Computed values

With GGA-PBE, we obtain for InLaLi₂ (space group Fm3̄m) (at 0.5 gigapascals) a volume per atom of 22.6 Å³/atom.